Calculated properties

r2SCAN + dilute-defect thermodynamics gives HfAl3 (No. 139) (Hf-rich by 0.2 at.%, D0_22 phase) (remark: this method missed its lab check on diffusion in compounds; a lower path may exist) an effective activation energy at 300 °C of diffusion by the divacancy, formation plus migration (along c) of 6.85 eV and an effective activation energy at 300 °C of diffusion by the Hf interstitial, formation plus migration (along c) of 3.99 eV.